DFT results

Compound, Space group, System, Functional, Remark, Result
NbNiAl2, I-4m2, -, GGA-PBE, -, density of states within about 0.4 eV of the Fermi level 0.804 states/eV per atom
rock-salt HfN, Fm-3m, -, GGA-PBEsol, -, density of states within about 0.4 eV of the Fermi level 0.293 states/eV per atom
C1 N1 Nb1 Ta1, P3m1, -, r²SCAN, -, density of states within about 0.4 eV of the Fermi level 0.484 states/eV per atom
Al4 Mn1 Ni3, P4/mmm, "Ge substituting for Al (GeAl) (8-fold site), 25% Ge substitution", GGA-PBEsol, -, density of states within about 0.4 eV of the Fermi level 0.497 states/eV per atom; spin polarisation near the Fermi level -17.67 %; net spin moment of the cell 1.986 μB; largest spin moment on one atom 2.010 μB
MoN, P63/mmc, "neutral N vacancy, 32-atom cell", GGA-PBEsol, -, density of states within about 0.4 eV of the Fermi level 0.420 states/eV per atom
NbMoS4, P-6m2, "N substituting for S (next to 3 Nb), under +3% of biaxial strain in the (0001) plane, 25% N", WC, -, density of states within about 0.4 eV of the Fermi level 0.142 states/eV per atom
C5 Hf4 Zr1, R-3m, "neutral Hf vacancy (VHf) (site 1 of 2), 30-atom host supercell", GGA-PBE, -, density of states within about 0.4 eV of the Fermi level 0.324 states/eV per atom
Hf1 N4 Zr3, Pm-3m, -, GGA-PBEsol, -, density of states within about 0.4 eV of the Fermi level 0.318 states/eV per atom; shear modulus (Hill average) 164.4 GPa; Young's modulus (Hill average) 411.1 GPa; highest zone-centre vibration of the computed cell 509.1 cm⁻¹; energy of mixing from HfN and ZrN in the Fm-3m structure 0.397 meV/atom; Poisson's ratio (Hill average) 0.250
Pd2 Si1, P31m, "Zn substituting for Si (ZnSi) (site 2 of 2), 1-in-9 replacement", r2SCAN+rVV10, -, density of states within about 0.4 eV of the Fermi level 0.285 states/eV per atom
C3 Nb1 Ta1 Ti1, P-3m1, "Sc substituting for Ta (ScTa) (site 2 of 2), 25% Sc substitution", LAK, -, density of states within about 0.4 eV of the Fermi level 0.260 states/eV per atom
N2 Sb1 Th2, I4/mmm, "In substituting for Sb (InSb), 1-in-5 doping, with -2% equibiaxial strain parallel to (001)", r2SCAN+SOC, -, density of states within about 0.4 eV of the Fermi level 0.286 states/eV per atom
C2 Ta1 Ti1, R-3m, "P substituting for C (PC), 1-in-14 replacement", r2SCAN+SOC, -, density of states within about 0.4 eV of the Fermi level 0.294 states/eV per atom
TaNbC2, R-3m, "neutral C interstitial, 28-atom cell", PW91, -, density of states within about 0.4 eV of the Fermi level 0.324 states/eV per atom
Heusler TiRu2Al, Fm-3m, "Mn substituting for Ti (MnTi), 1-in-8 replacement", r²SCAN, doubtful, density of states within about 0.4 eV of the Fermi level 0.658 states/eV per atom; spin polarisation near the Fermi level 3.21 %
Ga1 In6 Sb1, P-6m2, "neutral H at an interstitial site (H_{i}), 24-atom host supercell", GGA-PBE, -, density of states within about 0.4 eV of the Fermi level 0.468 states/eV per atom
Ag1 Cu1 Ni1 Sn1, Pm, -, GGA-PBE, -, density of states within about 0.4 eV of the Fermi level 0.446 states/eV per atom
CaPd2As2, I4/mmm, "neutral Pd vacancy, 25-atom cell", optB88-vdW, -, density of states within about 0.4 eV of the Fermi level 0.457 states/eV per atom
Ge3 Ta5, Fmmm, -, r²SCAN, -, density of states within about 0.4 eV of the Fermi level 0.351 states/eV per atom
C2 Hf5 N3, C2/m, "B substituting for C (BC), 1-in-6 replacement", GGA-PBEsol, -, density of states within about 0.4 eV of the Fermi level 0.229 states/eV per atom
Fe, R-3m, "substitutional Co impurity (CoFe), doped with 11.1% cobalt and biaxially strained by +4.5% in the (111) plane", LDA, -, density of states within about 0.4 eV of the Fermi level 0.848 states/eV per atom; spin polarisation near the Fermi level 6.69 %; net spin moment of the cell 20.89 μB; largest spin moment on one atom 2.417 μB
N1 Ti1, -, "O substituting for N (ON), 1-in-16 replacement", LDA, -, density of states within about 0.4 eV of the Fermi level 0.416 states/eV per atom
Ge7 Si1, Cm, "neutral Ge vacancy (VGe) (site 6 of 7), 32-atom host supercell", GGA-PBE, -, density of states within about 0.4 eV of the Fermi level 0.153 states/eV per atom
TiCu, P-6m2, -, GGA-PBE, -, density of states within about 0.4 eV of the Fermi level 1.079 states/eV per atom
Ir1 O2, P42/mnm, "neutral Ir vacancy (VIr), 24-atom host supercell", GGA-PBEsol, -, density of states within about 0.4 eV of the Fermi level 0.540 states/eV per atom